Formula; Symmetry; Functional; Remark; Mixing energy relative to In3GaPSb3 and Al3GaPSb3 in the Amm2 structure [meV atom⁻¹]
orthorhombic GaInAl2PSb3; Amm2, no. 38; rev-vdW-DF2; doubtful: it includes the strain energy of another functional's geometry; 18.44
AlIn2GaPSb3; Pm; HSE06; -; 17.45